DFT-HSE06 run on interstitial H near the interface of amorphous Al2O3 on β-Ga2O3(-201), 0.2 Å into the β-Ga2O3 from interface 1, bonded to 1 O at charge +1, bonded to 3 Al at charge -1 (remark: one site in one model) finished: net spin magnetic moment in charge state +1 = 0.00 μ_B, d(H–O), shortest bond of the H atom, q = +1 = 0.980 Å, partial charge of the hydrogen atom from intrinsic atomic orbitals, charge state +1 = 0.39 e